First-principles data

## NO2SrTa (space group No. 108)
HSE06 results
orientationally averaged effective hole mass (harmonic average): 0.495 mₑ
Voigt–Reuss–Hill shear modulus: 103.0 GPa
E_Hill: 248.6 GPa
elastic tensor component C11: 310.4 GPa
elastic tensor component C12: 88.40 GPa
elastic tensor component C13: 88.53 GPa

## La2Rb2SSe3 (space group No. 156)
vdW-DF-cx results
orientationally averaged effective hole mass (harmonic average): 0.822 mₑ

## MgCd2HgTe4 (space group P3m1)
r2SCAN-L results
orientationally averaged effective hole mass (harmonic average): 0.202 mₑ

## GaMg2NaO4 (space group No. 121)
PBEsol results
remark: doubtful: it relaxed to a cell whose proportions differ from the given one's by over 8%
orientationally averaged effective hole mass (harmonic average): 1.100 mₑ

## BePb3S2Te2 (space group R3m)
SCAN results
orientationally averaged effective hole mass (harmonic average): 0.635 mₑ

## YAl2CNO (space group R-3m)
PBEsol results
remark: doubtful: the gap is so narrow that the bands may be inverted
orientationally averaged effective hole mass (harmonic average): 0.449 mₑ

## MgCd2S3 (space group P3m1), +3.6% biaxial strain in the (0001) plane, other dimensions held
GLLB-SC results
orientationally averaged effective hole mass (harmonic average): 0.506 mₑ

## YAt3 (space group Cmcm)
r2SCAN+D3(BJ) results
orientationally averaged effective hole mass (harmonic average): 0.602 mₑ

## Ba4O10Zr3 (space group No. 139)
PBEsol results
remark: doubtful
orientationally averaged effective hole mass (harmonic average): 1.442 mₑ

## SrZnP (space group C2/m)
r2SCAN results
orientationally averaged effective hole mass (harmonic average): 0.852 mₑ

## CaSb2Sr2 (space group No. 36)
r2SCAN results
orientationally averaged effective hole mass (harmonic average): 0.658 mₑ

## KGaGeSeS3 (space group P1)
r2SCAN results
orientationally averaged effective hole mass (harmonic average): 1.126 mₑ

## Cd2PbSe4Zn (space group No. 121)
PBEsol results
orientationally averaged effective hole mass (harmonic average): 0.588 mₑ
Voigt–Reuss–Hill shear modulus: 7.46 GPa
E_Hill: 21.29 GPa
elastic tensor component C11: 63.65 GPa
elastic tensor component C12: 46.06 GPa
elastic tensor component C13: 43.35 GPa

## SOCl2 (thionyl chloride) (space group No. 11)
r2SCAN+D3(BJ)-ATM results
orientationally averaged effective hole mass (harmonic average): 2.962 mₑ

## Ge2P2Te5 (space group No. 164)
r2SCAN results
remark: doubtful: the gap is so narrow that the bands may be inverted
orientationally averaged effective hole mass (harmonic average): 0.177 mₑ

## wurtz-stannite AgCd2GaSe4 (space group No. 31)
r2SCAN results
orientationally averaged effective hole mass (harmonic average): 0.290 mₑ